formula; system; theory; remark; ⁹¹Zr anisotropic hyperfine coupling constant b (A∥ = a + 2b) [MHz]
m-O2Zr; Y_Zr–Ge_Zr, charge 0, spin 1/2, about C1 symmetry, nucleus: Zr with 7 O at 2.07 to 2.21 Å, 2.18 Å from the atom with the most spin; r2SCAN on HSE06 geometries; "a lower, rearranged state exists; the isotropic part lacks core polarization; in a test radical the isotropic part was over 25% off the all-electron value"; 0.33